MoCuO4-III (P-1), (1 0 0) surface plane, 13.9 Å thick | rVV10 (remark: not the ground state) | electron affinity 5.01 eV
Pt2Sn2TiSe10 (C2/m), two-dimensional crystal, thickness of 2 layers | HSE06+D3(BJ) | electron affinity 5.26 eV
SrNi2ZnF8 (Cmmm), (100) surface, 10.2 Å film | GGA-PBEsol | electron affinity 6.37 eV
Fr4RbBr5 (Immm), (010) surface, 3.6 Å film | GGA-PBEsol | electron affinity 1.54 eV
SnCd2Cs2Te4 (C2/m), (0 1 0) surface plane, 7.0 Å thick | GGA-PBEsol | electron affinity 2.32 eV
ZnCaBaP2 (Cmc2_1), (1 0 0) surface plane, 8.3 Å thick | optB88-vdW | electron affinity 2.87 eV
Mg2HfO4 (C2/m), (110) surface, 12.6 Å film | LAK | electron affinity 2.42 eV
AgScCs2F6 (Fm-3m), (1 1 0) surface plane, 12.6 Å thick | GGA-PBEsol | electron affinity 3.24 eV
SrO3 (Aea2), (1 0 0) surface plane, 8.8 Å thick | GGA-PBEsol | electron affinity 1.86 eV
SbAsTe3 (C2/m), sheet, 1 layer | HSE03 | electron affinity 4.24 eV
OsK2O2Cl4 (I4/mmm), (1 0 1) surface plane, 21.7 Å thick | r²SCAN | electron affinity 4.36 eV
InSbO3 (R-3), two-dimensional crystal, thickness 1 layer | HSE06+D3(BJ) | electron affinity 1.79 eV
Sn2ZrS2Se4 (Cm), two-dimensional crystal, thickness of 2 layers | rSCAN (remark: doubtful) | electron affinity 5.76 eV
ZnSnTe2, neutral vacancy on the tellurium sublattice (next to 3 Sn) in a sheet, cell size N_atoms = 36 | HSE (remark: doubtful) | electron affinity 5.00 eV
Zn2HgS2Se (R3m), (11-20) surface plane, 7.9 Å thick | r²SCAN | electron affinity 4.12 eV
TiPtSe4 (C2/m), sheet, 1 layer | HSE06+D3 | electron affinity 4.57 eV